Formula & Symmetry & Functional & Remark & Magnetic moment [μB per atom] \\
\hline
CoTcO$_3$ & R-3 & r2SCAN+U & - & 0.00 \\
alpha-B$_2$O$_3$ & P3$_1$21 & r2SCAN+rVV10 & - & 0.00 \\
RbMn$_2$(PO$_4$)$_2$ & P-1 & r2SCAN & - & 0.00 \\
CaBe(OH)$_4$ & Cc & r2SCAN+rVV10 & - & 0.00 \\
MnIr2Al4 & Immm & r2SCAN & - & 0.00 \\
PbNb5Se8 & C2/m & r2SCAN & the magnetic order is undecided & 0.02 \\
Tl$_2$HgTe$_2$ & Pbam & r2SCAN+rVV10 & - & 0.00 \\
AcFe$_2$P$_2$ & I4/mmm & r2SCAN & - & 0.00 \\
K2CrTe2 & C2/m & r2SCAN+rVV10 & - & 0.80 \\
LiMn3VN4 & P-43m & r2SCAN+rVV10 & - & 0.00 \\
NaMnCrCl6 & P-31c & PBE & - & 0.89 \\
LiCaAg$_2$P$_2$ & P-3m1 & r2SCAN & - & 0.00 \\
Li$_2$MnSnS$_4$ & Pc & r2SCAN & - & 0.00 \\
TiTaOs2 & Fm-3m & PBE & - & 0.00 \\
OsBe$_3$B$_2$ & Imm2 & r2SCAN & - & 0.00 \\
Hg$_3$Br$_5$Cl & Cmc2$_1$ & r2SCAN+rVV10 & - & 0.00 \\
CeRuOs & Imma & r2SCAN & - & 0.00 \\
Na$_2$RuTaO$_6$ & P2$_1$/c & HSE06 & - & 0.00 \\
CsGeBr$_3$ & Ama2 & r2SCAN+rVV10 & - & 0.00 \\
CsNa$_5$P$_2$ & Immm & LAK & - & 0.00 \\
U$_2$CuGa$_3$ & Pmm2 & r2SCAN & - & 0.97 \\
Ce1 Cs3 F6 & Fm-3m, #225 & r2SCAN+U & the magnetic order is undecided & 0.10 \\
LiScCrF6 & P2/c & r2SCAN+rVV10 & - & 0.00 \\
B$_3$O$_3$N & P6$_3$/m & PBE & - & 0.00 \\